rev-vdW-DF2 run on the reaction Ni(CH2CHCH2)(Cp)* → Ni(CH2CHCH2)* + (Cp)* on Ni-terminated δ-Ni2Si(100) (axes b < a < c) precovered with 22.9 Ni per nm², 1.05 nm² cell (remark: the program warned about an electronic state) finished: Ni-C distance in the transition state (breaking bond) = 2.69 Å, magnitude of the transition state's imaginary frequency (rigid slab) = 74 cm-1, net Bader charge on the adsorbate in the transition state = -0.74 e, zero-point correction to the forward barrier = -0.01 eV